First-principles data

- methylated amorphous SiO₂ with 2.8 Si-CH₃/nm² and 1.4 OH/nm² (model of SiOCH), inhibitor layer of benzotriazole (bound by benzotriazole + OH* → C6H4N3* + H2O), cell footprint 1.45 nm²: optB88-vdW//r²SCAN+rVV10 (remark: r2SCAN+rVV10 missed its lab check on layers' densities and losses; another form might fill its gaps; one patch of a glass that a learned potential made; the full layer is unfavourable at 200 °C and 100 Pa; the slab may have a lower form; this layer may not form) saturation uptake per unit area, until sites run out or further molecules gain over 0.5 eV less than the first 0.7 molecules per nm²
- Cu(111) (clean surface), inhibitor layer of ethanol (bound by EtOH → C2H5O* + ½ H2), cell footprint 1.48 nm²: optB88-vdW//r²SCAN+rVV10 (remark: r2SCAN+rVV10 missed its lab check on layers' densities and losses) saturation uptake per unit area, until sites run out or further molecules gain over 0.5 eV less than the first 5.4 molecules per nm²
- amorphous Al₂O₃ film surface with an areal OH density of 7.2/nm², inhibitor layer of 1,3-dimethylimidazol-2-ylidene (bound by IMe → IMe*), cell footprint 1.11 nm²: rev-vdW-DF2//r²SCAN+rVV10 (remark: r2SCAN+rVV10 missed its lab check on layers' densities and losses; one more molecule would fit; one patch of a glass that a learned potential made; the slab has a lower form) saturation uptake per unit area, until sites run out or further molecules gain over 0.5 eV less than the first 0.9 molecules per nm²
- bare Mo(110), inhibitor layer of N,N-dimethylaniline (bound by PhNMe2 → C8H10N* + ½ H2), 1.54 nm² cell: optB88-vdW//r²SCAN+rVV10 (remark: r2SCAN+rVV10 missed its lab check on layers' densities and losses) saturation uptake per unit area, until sites run out or further molecules gain over 2.0 eV less than the first 2.0 molecules per nm²
- amorphous HfO₂ film surface with an areal OH density of 6.7/nm², inhibitor layer of 1,3-dimethylimidazol-2-ylidene (bound by IMe + H* → C5H9N2*), cell footprint 1.19 nm²: HSE06-D3(BJ)//r²SCAN+rVV10 (remark: r2SCAN+rVV10 missed its lab check on layers' densities and losses; one more molecule would fit; one patch of a glass that a learned potential made) saturation uptake per unit area, until sites run out or further molecules gain over 0.5 eV less than the first 0.8 molecules per nm²
- clean (100) surface of TiN, inhibitor layer of thiophene (bound by thiophene → C4H3S* + ½ H2), cell footprint 1.78 nm²: RPBE//r²SCAN+rVV10 (remark: r2SCAN+rVV10 missed its lab check on layers' densities and losses; its electronic state is in doubt; this layer may not form) saturation uptake per unit area, until sites run out or further molecules gain over 0.5 eV less than the first 3.9 molecules per nm²
- bare Ru(0001), inhibitor layer of 1-octanethiol (bound by OctSH → C8H17S* + ½ H2), 1.57 nm² cell: RPBE//r²SCAN+rVV10 (remark: r2SCAN+rVV10 missed its lab check on layers' densities and losses) saturation uptake per unit area, until sites run out or further molecules gain over 2.0 eV less than the first 5.7 molecules per nm²
- a-Si₃N₄ slab terminated by NH₂ (4.3 nm⁻²) and NH (4.3 nm⁻²), inhibitor layer of trimethoxy(phenyl)silane (bound by SiPh(OMe)3 + H* → SiC8H11O2* + CH4O), cell footprint 1.16 nm²: ωB97M-V//r²SCAN+rVV10 (remark: r2SCAN+rVV10 missed its lab check on layers' densities and losses; one patch of a glass that a learned potential made; the slab has a lower form; this layer may not form) saturation uptake per unit area, until sites run out or further molecules gain over 0.5 eV less than the first 1.7 molecules per nm²